formula, symmetry, functional, remark, energy of mixing from FeC2N2S2 and FeC2N2Se2 in the C2/m structure [meV/atom]
monoclinic FeC₂N₂SeS, "Cm, no. 8", OFR2, not the ground state; doubtful: it includes the strain energy of another functional's geometry, -4.156